PBEsol predicts that the Ti-Ni-Pt compound TiNi₄Pt₅ (space group P4/mmm) has a density ρ of 15.81 g cm⁻³, an average distance from each atom to its closest neighbor of 2.618 angstrom, a lattice parameter a of 2.703 angstrom, a c lattice constant of 18.09 angstrom and a first-shell ⟨d⟩ at the Pt site of 2.612 angstrom.
r²SCAN+D3(BJ) predicts that NbRe2S3Se3 (space group P3m1) has a density ρ of 7.514 g cm⁻³, an average distance from each atom to its closest neighbor of 2.454 angstrom, a lattice parameter a of 3.357 angstrom, a c lattice constant of 18.08 angstrom and a mean distance between the rhenium site and the 6 closest atoms of 2.450 angstrom.
r2SCAN gives GaHf₄GeB₂ (space group P-6m2) a density ρ of 10.56 g cm⁻³, an average distance from each atom to its closest neighbor of 2.492 angstrom, a lattice parameter a of 3.393 angstrom, a c lattice constant of 13.85 angstrom and a mean distance between the boron site and the 6 closest atoms of 2.350 angstrom.
PBEsol predicts that lanthanum ruthenium silicide (LaRuSi₂) (space group Cmcm) has a density ρ of 6.582 g cm⁻³, an average distance from each atom to its closest neighbor of 2.573 angstrom, a lattice parameter a of 4.270 angstrom, a cell parameter along the b axis of 16.89 angstrom, a c lattice constant of 4.144 angstrom and a mean distance between the ruthenium site and the 4 closest atoms of 2.368 angstrom.
r²SCAN+D3(BJ) gives copper niobium sulfide (CuNbS₃) (space group P2₁/m) a density ρ of 5.100 g cm⁻³, an average distance from each atom to its closest neighbor of 2.314 angstrom, a lattice parameter a of 7.075 angstrom, a cell parameter along the b axis of 3.392 angstrom, a c lattice constant of 7.528 angstrom and a β (conventional cell) of 114.4 °.
r2SCAN gives potassium manganese sulfide (KMn₂S₂) (space group I4/mmm) a density ρ of 3.909 g cm⁻³, an average distance from each atom to its closest neighbor of 2.503 angstrom, a lattice parameter a of 3.638 angstrom, a c lattice constant of 13.68 angstrom and a mean distance between the manganese site and the 4 closest atoms of 2.316 angstrom.
r2SCAN gives sodium yttrium cobalt oxide (NaYCo₄O₈) (space group F-43m) ((001) biaxial strain, ε = -2%) a density ρ of 5.446 g cm⁻³, an average distance from each atom to its closest neighbor of 1.946 angstrom, a shortest bond length from Y to its first coordination sphere of 2.097 angstrom, a longest Y bond length in the first coordination shell of 2.097 angstrom and an out-of-plane strain normal to (001) of 3.141 %.
PBEsol predicts that chromium zirconium niobium nitride (CrZrNbN₃) (space group I4mm) has a density ρ of 7.333 g cm⁻³, an average distance from each atom to its closest neighbor of 2.068 angstrom, a lattice parameter a of 3.112 angstrom, a c lattice constant of 13.01 angstrom and a mean distance between the zirconium site and the 6 closest atoms of 2.202 angstrom.
PBEsol predicts that cobalt gold copper nitride (Co₂AuCuN) (space group P4/mmm) (remark: not the ground state) has a density ρ of 11.88 g cm⁻³, an average distance from each atom to its closest neighbor of 2.030 angstrom, a lattice parameter a of 3.683 angstrom, a c lattice constant of 4.046 angstrom and a mean distance between the cobalt site and the 2 closest atoms of 1.841 angstrom.
PBEsol predicts that the Ta-Ru compound TaRu₈ (space group I4/mmm) has a density ρ of 13.18 g cm⁻³, an average distance from each atom to its closest neighbor of 2.632 angstrom, a lattice parameter a of 8.107 angstrom, a c lattice constant of 3.793 angstrom and a mean distance between the ruthenium site and the 12 closest atoms of 2.691 angstrom.
r2SCAN gives magnesium ruthenium iron oxide (Mg₂RuFeO₆) (space group R3) (ordered R3 structure with 54% unlike-atom pairs) a density ρ of 4.829 g cm⁻³, an average distance from each atom to its closest neighbor of 1.947 angstrom, a lattice parameter a of 5.097 angstrom and a c lattice constant of 27.65 angstrom.
r²SCAN+rVV10 gives Sn5Si2C7 (space group R3m) a density ρ of 6.071 g cm⁻³, an average distance from each atom to its closest neighbor of 2.001 angstrom, a lattice parameter a of 3.037 angstrom, a c lattice constant of 75.37 angstrom and a first-shell ⟨d⟩ at the Sn site of 2.927 angstrom.
r2SCAN gives the Fe-Co-Zn compound FeCo₄Zn₅ (space group P4/mmm) a density ρ of 8.416 g cm⁻³, an average distance from each atom to its closest neighbor of 2.513 angstrom, a lattice parameter a of 2.513 angstrom, a c lattice constant of 19.32 angstrom and a mean distance between the zinc site and the 8 closest atoms of 2.566 angstrom.
r2SCAN predicts that yttrium germanide (YGe) (space group F-43m) has a density ρ of 3.880 g cm⁻³, an average distance from each atom to its closest neighbor of 2.821 angstrom, a lattice parameter a of 6.515 angstrom and a minimum distance from Y to any other atom of 2.821 angstrom.
HSE06 predicts that Sr2YBiO2Te3 (space group Cm) has a density ρ of 5.852 g cm⁻³, an average distance from each atom to its closest neighbor of 2.493 angstrom, a lattice parameter a of 14.33 angstrom, a cell parameter along the b axis of 4.280 angstrom, a c lattice constant of 9.652 angstrom and a β (conventional cell) of 121.6 °.
r2SCAN gives MoNbSi₂C₄ (space group P3m1) (ordered P3m1 structure with 10% unlike-atom pairs) a density ρ of 5.111 g cm⁻³, an average distance from each atom to its closest neighbor of 1.947 angstrom, a lattice parameter a of 3.170 angstrom and a c lattice constant of 21.88 angstrom.
HSE06 gives LiRb₂PF₆ (space group Fm-3m) a density ρ of 3.705 g cm⁻³, an average distance from each atom to its closest neighbor of 2.198 angstrom, a lattice parameter a of 8.334 angstrom and a mean distance between the phosphorus site and the 6 closest atoms of 1.987 angstrom.
HSE06 predicts that manganese aluminum lead oxide (MnAl₂PbO₆) (space group R3) (remark: not the ground state) has a density ρ of 6.655 g cm⁻³, an average distance from each atom to its closest neighbor of 1.919 angstrom, a lattice parameter a of 5.108 angstrom, a c lattice constant of 13.65 angstrom and a mean distance between the lead site and the 6 closest atoms of 2.504 angstrom.
r²SCAN+D3(BJ) gives TaI3Br (space group C2/m) a density ρ of 6.144 g cm⁻³, an average distance from each atom to its closest neighbor of 2.688 angstrom, a lattice parameter a of 13.16 angstrom, a cell parameter along the b axis of 7.522 angstrom, a c lattice constant of 9.333 angstrom and a β (conventional cell) of 131.3 °.
HSE06+D3 gives Xe (space group Im-3m) a density ρ of 3.006 g cm⁻³, an average distance from each atom to its closest neighbor of 4.550 angstrom, a lattice parameter a of 5.254 angstrom and a mean distance between the xenon site and the 8 closest atoms of 4.550 angstrom. When Xe (solid, Fm-3m) is measured, the density is 3.64 g/cm³ (130 K).
r2SCAN gives HfSnW2O10 (space group Cm) a density ρ of 7.276 g cm⁻³, an average distance from each atom to its closest neighbor of 1.890 angstrom, a lattice parameter a of 7.601 angstrom, a cell parameter along the b axis of 7.598 angstrom, a c lattice constant of 6.559 angstrom and a β (conventional cell) of 96.28 °.
HSE06 gives CdGeTeO₆ (space group P312) a density ρ of 6.273 g cm⁻³, an average distance from each atom to its closest neighbor of 1.948 angstrom, a lattice parameter a of 5.039 angstrom, a c lattice constant of 4.919 angstrom and a mean distance between the cadmium site and the 6 closest atoms of 2.344 angstrom.
PBEsol predicts that wurtzite HgS has a density ρ of 7.537 g cm⁻³, an average distance from each atom to its closest neighbor of 2.550 angstrom, a lattice parameter a of 4.172 angstrom, a c lattice constant of 6.800 angstrom and a mean distance between the mercury site and the 4 closest atoms of 2.553 angstrom. In experiments on HgS (phase not stated), the density is 7.73 g/cm³.
r2SCAN gives Al₃GaBSb₅ (space group R3m) a density ρ of 4.696 g cm⁻³, an average distance from each atom to its closest neighbor of 2.555 angstrom, a lattice parameter a of 4.244 angstrom, a c lattice constant of 52.38 angstrom and a first-shell ⟨d⟩ at the Sb site of 2.603 angstrom.